With r²SCAN, we obtain for Cs2RbCa2VMo2O12 [C2/c] a mass density of 3.69 g/cm^3, a ΔE vs. competing phases of 53 meV per atom and a cohesive energy of 5.38 eV/atom.
Calculations on Pa2BeB10 [P4/mmm] with r²SCAN yield a mass density of 7.77 g/cm^3, a ΔE vs. competing phases of 40 meV per atom, a cohesive energy of 6.48 eV/atom and an electronic DOS g(EF) of 0.33 per eV per atom.
With r²SCAN+rVV10, we obtain for YHf3S6 [I4_1/amd] a mass density of 6.40 g/cm^3, a cohesive energy of 6.17 eV/atom and an electronic DOS g(EF) of 0.33 per eV per atom.
With r²SCAN, we obtain for Mg4CrS5 [Cc] a mass density of 2.97 g/cm^3, a ΔE vs. competing phases of 22 meV per atom and a cohesive energy of 4.00 eV/atom.
Experimentally, SmFeO3 (Pnma) has a density of 7.26 g/cm³ (orthorhombic). With r²SCAN+U, we obtain for orthoferrite SmFeO3 a mass density of 7.22 g/cm^3 and a ΔE vs. competing phases of -27 meV per atom.
Experiment gives SiC (phase not stated) a density of 3.21 g/cm³ (platelets) and a cohesive energy of 1230 kJ/mol, or 6.374 eV per atom (298 K, enthalpy of atomization at 25 C). With r²SCAN, we obtain for SiC [R-3m] a mass density of 3.18 g/cm^3, a ΔE vs. competing phases of 80 meV per atom and a cohesive energy of 6.36 eV/atom.
With r²SCAN, we obtain for KLi2Ba4Fe2H15 [P-3m1] a mass density of 4.08 g/cm^3, a ΔE vs. competing phases of 51 meV per atom and a cohesive energy of 2.82 eV/atom.
With r²SCAN, we obtain for ordered GaAs0.25P0.75 [P-43m] a mass density of 4.45 g/cm^3, a ΔE vs. competing phases of 6 meV per atom and a cohesive energy of 3.55 eV/atom.
With r²SCAN, we obtain for LaYB4C4 [P4/mbm] a mass density of 4.86 g/cm^3, a ΔE vs. competing phases of -3 meV per atom, a cohesive energy of 6.86 eV/atom and an electronic DOS g(EF) of 0.17 per eV per atom.
With r²SCAN+U, we obtain for Ag2NiTeO6 [R3] a mass density of 6.72 g/cm^3.
Experimentally, AgTe (empressite, Pnma) has a density of 7.51 g/cm³ (natural massive mineral). Calculations on AgTe [P-3m1] with r²SCAN+rVV10 yield a mass density of 7.15 g/cm^3, a ΔE vs. competing phases of 154 meV per atom, a cohesive energy of 2.74 eV/atom and an electronic DOS g(EF) of 0.70 per eV per atom.
Calculations on CsW2(NO2)F14 [P-1] with r²SCAN+rVV10 yield a mass density of 4.70 g/cm^3, a ΔE vs. competing phases of -10 meV per atom and a cohesive energy of 4.53 eV/atom.
Calculations on RbWN2 [Fd-3m] with r²SCAN yield a mass density of 6.03 g/cm^3, a ΔE vs. competing phases of 68 meV per atom, a cohesive energy of 5.12 eV/atom and an electronic DOS g(EF) of 0.39 per eV per atom.
Calculations on Ge2OF5 [C2] with r²SCAN+rVV10 yield a mass density of 4.40 g/cm^3, a ΔE vs. competing phases of 211 meV per atom, a cohesive energy of 4.12 eV/atom and an electronic DOS g(EF) of 0.14 per eV per atom.
With r²SCAN, we obtain for ordered LiMg0.5Zn0.5Ti6N8 [P4/mmm] a mass density of 5.03 g/cm^3, a ΔE vs. competing phases of 51 meV per atom, a cohesive energy of 6.00 eV/atom and an electronic DOS g(EF) of 0.15 per eV per atom.
Calculations on LiAg3 [Pm-3m] with r²SCAN yield a mass density of 8.30 g/cm^3, a ΔE vs. competing phases of 6 meV per atom, a cohesive energy of 2.66 eV/atom and an electronic DOS g(EF) of 0.28 per eV per atom.